Calculated properties

KBH4 (potassium borohydride) (space group P6_3mc) by r2SCAN -> maximum thickness-shear mode (TSM) coupling k² 21.4 %
Ca(IO3)2 (calcium iodate) (space group P2_1) by r2SCAN -> maximum thickness-shear mode (TSM) coupling k² 28.1 %
CsScO2 (space group I-42d) by PBEsol -> maximum thickness-shear mode (TSM) coupling k² 3.0 %, largest transverse piezoelectric stress coefficient e31,f of a film clamped in plane 0.55 C/m2, max. harvester FoM e31,f²/ε 2.5 GPa
Li2HgBr4 (space group Pc) by PBEsol -> maximum thickness-shear mode (TSM) coupling k² 10.8 %, largest transverse piezoelectric stress coefficient e31,f of a film clamped in plane 0.26 C/m2, max. harvester FoM e31,f²/ε 1.1 GPa
ordered Ba0.5Sr0.5TiO3 (space group Cm) by r2SCAN -> maximum thickness-shear mode (TSM) coupling k² 77.4 %, largest transverse piezoelectric stress coefficient e31,f of a film clamped in plane 15.18 C/m2, max. harvester FoM e31,f²/ε 101.0 GPa
Li2HgCl4 (space group I-42m) by PBEsol -> maximum thickness-shear mode (TSM) coupling k² 15.3 %, largest transverse piezoelectric stress coefficient e31,f of a film clamped in plane 0.34 C/m2, max. harvester FoM e31,f²/ε 1.7 GPa
KTa3O5F6 (space group P-6) by r2SCAN -> maximum thickness-shear mode (TSM) coupling k² 65.7 %, largest transverse piezoelectric stress coefficient e31,f of a film clamped in plane 4.04 C/m2, max. harvester FoM e31,f²/ε 63.7 GPa
KSbP2Se6 (space group P21) by r²SCAN+rVV10 -> maximum thickness-shear mode (TSM) coupling k² 4.6 %, largest transverse piezoelectric stress coefficient e31,f of a film clamped in plane 0.64 C/m2, max. harvester FoM e31,f²/ε 1.4 GPa